First-principles data

Bi3Ca6O (space group #36) was studied in r2SCAN+rVV10 (remark: the magnetic order is undecided), where its net magnetic moment μ equals 0.06 μB per atom.

Within r²SCAN, Be13Er (space group #226) (remark: 4f moments left out) is found to have a net magnetic moment μ of 0.00 μB per atom.

thortveitite-type manganese pyrovanadate was studied in r2SCAN+U, where its net magnetic moment μ equals 0.91 μB per atom.

Within HSE06, VSnO4 (space group #65) (remark: the magnetic order is undecided) is found to have a net magnetic moment μ of 0.17 μB per atom.

AlZr2N MAX phase was studied in PBEsol, where its net magnetic moment μ equals 0.00 μB per atom.

Within r2SCAN+rVV10, Zn2MgSe3 (space group #44) is found to have a net magnetic moment μ of 0.00 μB per atom.

Within r²SCAN, cubic SrMoO3 (space group Pm-3m) is found to have a net magnetic moment μ of 0.00 μB per atom.

ordered AlSb0.5P0.5 (space group #122) was studied in HSE06, where its net magnetic moment μ equals 0.00 μB per atom.

Within r2SCAN+rVV10, PbRb2O2 (space group #2) is found to have a net magnetic moment μ of 0.00 μB per atom.

Within r2SCAN+rVV10, Ir5Ho2B4 (space group #69) (remark: 4f moments left out) is found to have a net magnetic moment μ of 0.00 μB per atom.

Within r²SCAN, MnZnLi2F6 (space group #148) is found to have a net magnetic moment μ of 0.00 μB per atom.

Within r²SCAN, InTiZrN (space group #186) is found to have a net magnetic moment μ of 0.00 μB per atom.

In5Co2Zr2Sc2 (space group #55) was studied in r²SCAN, where its net magnetic moment μ equals 0.00 μB per atom.

Cu2CdSnTe4 (space group I-42m) was studied in r²SCAN, where its net magnetic moment μ equals 0.00 μB per atom.

BaPb2Bi2 (space group R-3m) was studied in r²SCAN, where its net magnetic moment μ equals 0.00 μB per atom.

Within r2SCAN+rVV10, In3ZnAsSe4 (space group #1) is found to have a net magnetic moment μ of 0.00 μB per atom.

Within r²SCAN, ZrY2N3 (space group #12) is found to have a net magnetic moment μ of 0.00 μB per atom.

orthorhombic dicobalt phosphide was studied in r²SCAN, where its net magnetic moment μ equals 0.00 μB per atom.

Within r²SCAN, GaBe2CuTe4 (space group #121) is found to have a net magnetic moment μ of 0.00 μB per atom.

Within r2SCAN+rVV10, MgAl2O4 spinel (space group Fd-3m) is found to have a net magnetic moment μ of 0.00 μB per atom.

Within r²SCAN, InCuLa2Se5 (space group #62) is found to have a net magnetic moment μ of 0.00 μB per atom.

Ti5CaSr2Ba2O15 (space group #38) was studied in HSE06, where its net magnetic moment μ equals 0.00 μB per atom.

Within r2SCAN+rVV10, Mg2SrP2 (space group #164) is found to have a net magnetic moment μ of 0.00 μB per atom.

Sn4Se4I (space group #87) was studied in r2SCAN+rVV10, where its net magnetic moment μ equals 0.00 μB per atom.

LuMgPb (space group I4/mmm) was studied in r²SCAN, where its net magnetic moment μ equals 0.00 μB per atom.

PtTi3N (space group #167) was studied in r2SCAN+rVV10, where its net magnetic moment μ equals 0.00 μB per atom.

Within r²SCAN, Cu2ZrSi2 (space group #139) is found to have a net magnetic moment μ of 0.00 μB per atom.

Within r²SCAN, pyrochlore gadolinium hafnate is found to have a net magnetic moment μ of 0.00 μB per atom.

Bi2WO6 (bismuth tungstate) (space group #41) was studied in HSEsol, where its net magnetic moment μ equals 0.00 μB per atom.

Hg2WO4 (mercurous tungstate) (space group #15) was studied in r2SCANh, where its net magnetic moment μ equals 0.00 μB per atom.

Within r²SCAN, thortveitite (Sc2Si2O7) (space group C2/m) is found to have a net magnetic moment μ of 0.00 μB per atom.

Within r2SCAN+rVV10, Pd2Y3 (space group #127) is found to have a net magnetic moment μ of 0.00 μB per atom.